Task: estimate the r2SCAN+rVV10 result for AgAt [Fm-3m].
Answer: bulk modulus B_0 41 GPa